We ran a collision-limit estimate on ωB97M(2)//PBE0-D3(BJ) with Lindemann falloff on the gas-phase reaction SiI2(CH3)2 → SiI2CH3 + CH3 (remark: not checked against measurements) and found that its log10 of the upper limit to the rate constant in s⁻¹ at 300 °C in 100 Pa of N₂ is -15.5.